Calculated properties

LaNiSn2 (Cmcm, No. 63) was studied in r2SCAN meta-GGA, where its thermal pressure at 300 K (a) equals 2.8 MPa/K, its thermal pressure at 300 K (b) equals 3.1 MPa/K and its thermal pressure at 300 K (c) equals 2.9 MPa/K.
HfSiO4 (I41/amd, No. 141) was studied in r2SCAN meta-GGA, where its thermal pressure at 300 K (a) equals 1.7 MPa/K, its thermal pressure at 300 K (b) equals 1.7 MPa/K and its thermal pressure at 300 K (c) equals 2.7 MPa/K.
ZnTa2O6 (Pbcn, No. 60) was studied in r2SCAN meta-GGA, where its thermal pressure at 300 K (a) equals 3.3 MPa/K, its thermal pressure at 300 K (b) equals 2.9 MPa/K and its thermal pressure at 300 K (c) equals 3.8 MPa/K.
ordered W0.75Mo0.25S2 (P-6m2, No. 187) was studied in r2SCAN+rVV10, where its thermal pressure at 300 K (a) equals 1.9 MPa/K, its thermal pressure at 300 K (b) equals 1.9 MPa/K and its thermal pressure at 300 K (c) equals 0.56 MPa/K.
rhombohedral BiFeO3 was studied in r2SCAN+U, where its thermal pressure at 300 K (a) equals 3.0 MPa/K, its thermal pressure at 300 K (b) equals 3.0 MPa/K and its thermal pressure at 300 K (c) equals 2.6 MPa/K.
Within r2SCAN meta-GGA, spinel Cu2GeO4 is found to have a thermal pressure at 300 K (a) of 2.4 MPa/K, a thermal pressure at 300 K (b) of 2.4 MPa/K and a thermal pressure at 300 K (c) of 1.7 MPa/K.
CuBe2GaSe4 (I-42m, No. 121) was studied in r2SCAN meta-GGA, where its thermal pressure at 300 K (a) equals 1.9 MPa/K, its thermal pressure at 300 K (b) equals 1.9 MPa/K and its thermal pressure at 300 K (c) equals 2.0 MPa/K.
ZnInGaO4 (R3m, No. 160) was studied in r2SCAN meta-GGA, where its thermal pressure at 300 K (a) equals 3.3 MPa/K, its thermal pressure at 300 K (b) equals 3.3 MPa/K and its thermal pressure at 300 K (c) equals 2.9 MPa/K.
Within r2SCAN meta-GGA, YGe3 (Cmcm) is found to have a thermal pressure at 300 K (a) of 5.1 MPa/K, a thermal pressure at 300 K (b) of 2.7 MPa/K and a thermal pressure at 300 K (c) of 4.4 MPa/K.
CrB-type YSi was studied in r2SCAN meta-GGA, where its thermal pressure at 300 K (a) equals 2.3 MPa/K, its thermal pressure at 300 K (b) equals 2.6 MPa/K and its thermal pressure at 300 K (c) equals 2.9 MPa/K.
C40 NbSi2 (P6222) was studied in r2SCAN meta-GGA, where its thermal pressure at 300 K (a) equals 3.8 MPa/K, its thermal pressure at 300 K (b) equals 3.8 MPa/K and its thermal pressure at 300 K (c) equals 4.5 MPa/K.
Within r2SCAN meta-GGA, orthorhombic-I HfO2 (Pbca) is found to have a thermal pressure at 300 K (a) of 4.0 MPa/K, a thermal pressure at 300 K (b) of 4.0 MPa/K and a thermal pressure at 300 K (c) of 4.2 MPa/K.
Within r2SCAN meta-GGA, Ir3Si (I4/mcm, No. 140) is found to have a thermal pressure at 300 K (a) of 7.1 MPa/K, a thermal pressure at 300 K (b) of 7.1 MPa/K and a thermal pressure at 300 K (c) of 6.8 MPa/K.
Within r2SCAN meta-GGA, ordered TiGe1.5Si0.5 (Pmma, No. 51) is found to have a thermal pressure at 300 K (a) of 4.2 MPa/K, a thermal pressure at 300 K (b) of 4.2 MPa/K and a thermal pressure at 300 K (c) of 3.1 MPa/K.
ordered InSb0.5As0.5 (P-4m2, No. 115) was studied in r2SCAN+rVV10, where its thermal pressure at 300 K (a) equals 0.80 MPa/K, its thermal pressure at 300 K (b) equals 0.80 MPa/K and its thermal pressure at 300 K (c) equals 0.78 MPa/K.
wurtzite InAs (P63mc, No. 186) was studied in r2SCAN+rVV10, where its thermal pressure at 300 K (a) equals 0.86 MPa/K, its thermal pressure at 300 K (b) equals 0.86 MPa/K and its thermal pressure at 300 K (c) equals 0.92 MPa/K.